Simulation summary

monoclinic (P21/c) Hf0.25Zr0.75O2 with Ge on 6.25% of the cation sites, stress-free, one quasi-random Zr23Hf7Ge2O64 cell | r2SCAN+rVV10 | effective coordination number of Ge 5.6 | mean bond length of Ge 1.922 Å | effective coordination number of Zr 6.5 | mean bond length of Zr 2.130 Å | effective coordination number of Hf 6.6 | mean bond length of Hf 2.124 Å